Simulation summary

SOGGA predicts that CaZrTi₂O₇ (C2) has a computed VBM–CBM gap of 3.70 eV.